Compound  Space group  Case  Functional  Result
tetragonal Mn₃Fe₄Co  I4/mmm  -  r2SCAN  density ρ 7.76 g/cm3; energy relative to the most stable decomposition products 158 meV/atom; crystal binding energy relative to isolated atoms 4.06 eV per atom; total density of states (TDOS) at EF 0.48 per eV per atom
orthorhombic ZrTaN₃  Pnma  -  r2SCAN  density ρ 9.83 g/cm3; crystal binding energy relative to isolated atoms 7.05 eV per atom; total density of states (TDOS) at EF 0.08 per eV per atom
triclinic CuNi₉O₁₀  P-1  -  r²SCAN+U  density ρ 6.80 g/cm3; energy relative to the most stable decomposition products 20 meV/atom
monoclinic NbVAsP  P2₁/m  -  r2SCAN  density ρ 6.44 g/cm3; energy relative to the most stable decomposition products 59 meV/atom; crystal binding energy relative to isolated atoms 5.16 eV per atom; total density of states (TDOS) at EF 0.34 per eV per atom
tetragonal Sn₂WO₄  P4₂/mcm  -  r²SCAN+rVV10  density ρ 6.58 g/cm3; energy relative to the most stable decomposition products 202 meV/atom; crystal binding energy relative to isolated atoms 5.40 eV per atom; total density of states (TDOS) at EF 0.11 per eV per atom
monoclinic Fe₂W₂O₉  C2/c  -  r²SCAN+U  density ρ 6.98 g/cm3; energy relative to the most stable decomposition products 35 meV/atom
monoclinic MgCoPdO₃  C2/m  -  r²SCAN+U  density ρ 5.90 g/cm3; energy relative to the most stable decomposition products 243 meV/atom; total density of states (TDOS) at EF 0.20 per eV per atom
trigonal PoTe₂  P-3m1  -  r²SCAN+D4  density ρ 7.17 g/cm3
ScGaSiO5  C2/m  -  r2SCAN  density ρ 3.55 g/cm3; energy relative to the most stable decomposition products 64 meV/atom; crystal binding energy relative to isolated atoms 6.17 eV per atom
NiRhAl2  P4/mmm  -  r2SCAN  density ρ 7.15 g/cm3; energy relative to the most stable decomposition products 24 meV/atom; crystal binding energy relative to isolated atoms 5.22 eV per atom; total density of states (TDOS) at EF 0.39 per eV per atom
monoclinic Ca₂La₂O₅  P2₁/c  -  r2SCAN  density ρ 5.06 g/cm3; energy relative to the most stable decomposition products 61 meV/atom; crystal binding energy relative to isolated atoms 6.33 eV per atom
orthorhombic MgPd₅P₄  Pmm2  -  r²SCAN+rVV10  density ρ 7.24 g/cm3; energy relative to the most stable decomposition products 158 meV/atom; crystal binding energy relative to isolated atoms 4.24 eV per atom; total density of states (TDOS) at EF 0.40 per eV per atom
triclinic CaNiMoO₆  P-1  -  r²SCAN+U  density ρ 4.30 g/cm3; energy relative to the most stable decomposition products 86 meV/atom
hexagonal MnRu₃  P6₃/mmc  -  r2SCAN  density ρ 11.03 g/cm3; energy relative to the most stable decomposition products 35 meV/atom; crystal binding energy relative to isolated atoms 5.56 eV per atom; total density of states (TDOS) at EF 0.71 per eV per atom
orthorhombic Be₂CON₂  Pmc2₁  -  r2SCAN  density ρ 2.84 g/cm3; energy relative to the most stable decomposition products 25 meV/atom; crystal binding energy relative to isolated atoms 5.97 eV per atom
orthorhombic Y₂Si₅  Cmcm  spin-paired calculation  r2SCAN  density ρ 3.77 g/cm3; crystal binding energy relative to isolated atoms 5.01 eV per atom; total density of states (TDOS) at EF 0.259 per eV per atom
orthorhombic Sc₂Si  Pnma  -  r2SCAN  density ρ 3.19 g/cm3; energy relative to the most stable decomposition products 58 meV/atom; crystal binding energy relative to isolated atoms 4.90 eV per atom; total density of states (TDOS) at EF 0.45 per eV per atom
monoclinic Na₁₀Ni₇Al₁₂O₃₆  C2  -  r2SCAN  density ρ 3.83 g/cm3; crystal binding energy relative to isolated atoms 5.17 eV per atom
trigonal Al₂TiTe₅  P3m1  -  r²SCAN+rVV10  density ρ 5.28 g/cm3; energy relative to the most stable decomposition products 54 meV/atom; crystal binding energy relative to isolated atoms 3.70 eV per atom; total density of states (TDOS) at EF 0.11 per eV per atom
monoclinic Ag₂GeRuSiS₅  Cc  spin-paired calculation  r²SCAN+rVV10  density ρ 5.27 g/cm3; crystal binding energy relative to isolated atoms 4.04 eV per atom
orthorhombic NbSeF₂  Imma  -  r²SCAN+rVV10  density ρ 4.51 g/cm3; energy relative to the most stable decomposition products 71 meV/atom; crystal binding energy relative to isolated atoms 5.18 eV per atom
monoclinic Cu₂ZnGeTe₃S  Cm  -  r²SCAN+rVV10  density ρ 5.78 g/cm3; energy relative to the most stable decomposition products 61 meV/atom; crystal binding energy relative to isolated atoms 3.34 eV per atom; total density of states (TDOS) at EF 0.01 per eV per atom
Zr2Ir6B  Fm-3m  -  r2SCAN  density ρ 17.01 g/cm3; energy relative to the most stable decomposition products -130 meV/atom; crystal binding energy relative to isolated atoms 7.57 eV per atom; total density of states (TDOS) at EF 0.36 per eV per atom
K2NiF4-type Sr₂CrO₄  -  -  r2SCAN  density ρ 5.38 g/cm3; energy relative to the most stable decomposition products -8 meV/atom; crystal binding energy relative to isolated atoms 5.44 eV per atom; total density of states (TDOS) at EF 0.22 per eV per atom